Compound & Symmetry & Case & Method & Remark & Result \\
\hline
Ru₂Al₃ & I4/mmm, No. 139 & silver impurity atoms dissolved, rich limits set by the pure elements or spontaneous vacancies, ignoring other compounds & optB86b-vdW on r²SCAN geometries & the same calculation in r2SCAN missed its lab check; this route is in doubt & equilibrium activation energy for diffusion by the Ru vacancy mechanism, relative to its most stable site (Ru-rich limit) 5.40 eV; equilibrium activation energy for diffusion by the Al vacancy mechanism, relative to its most stable site (Ru-rich limit) 2.66 eV; equilibrium activation energy for diffusion by the Ru vacancy mechanism, relative to its most stable site (Al-rich limit) 3.68 eV; equilibrium activation energy for diffusion by the Al vacancy mechanism, relative to its most stable site (Al-rich limit) 6.52 eV \\
ruthenium aluminide & Pm3̄m, No. 221 & niobium impurity atoms dissolved, rich limits set by the pure elements or spontaneous vacancies, ignoring other compounds & optB86b-vdW on r²SCAN geometries & the same calculation in r2SCAN missed its lab check; this route is in doubt & equilibrium activation energy for diffusion by the Ru vacancy mechanism, relative to its most stable site (Ru-rich limit) 5.90 eV; equilibrium activation energy for diffusion by the Al vacancy mechanism, relative to its most stable site (Ru-rich limit) 6.04 eV; equilibrium activation energy for diffusion by the Ru vacancy mechanism, relative to its most stable site (Al-rich limit) 2.58 eV; equilibrium activation energy for diffusion by the Al vacancy mechanism, relative to its most stable site (Al-rich limit) 7.75 eV \\
ruthenium monosilicide & Pm3̄m, No. 221 & titanium impurity atoms dissolved, rich limits set by the pure elements or spontaneous vacancies, ignoring other compounds & optB86b-vdW on r²SCAN geometries & the same calculation in r2SCAN missed its lab check; this route is in doubt & equilibrium activation energy for diffusion by the Ru vacancy mechanism, relative to its most stable site (Ru-rich limit) 6.66 eV; equilibrium activation energy for diffusion by the Ru vacancy mechanism, relative to its most stable site (Si-rich limit) 4.86 eV \\
RuTi & Pm3̄m, No. 221 & osmium impurity atoms dissolved, rich limits set by the pure elements or spontaneous vacancies, ignoring other compounds & r²SCAN & this method missed its lab check & equilibrium activation energy for diffusion by the Ru vacancy mechanism, relative to its most stable site (Ru-rich limit) 8.08 eV; equilibrium activation energy for diffusion by the Ru vacancy mechanism, relative to its most stable site (Ti-rich limit) 6.38 eV \\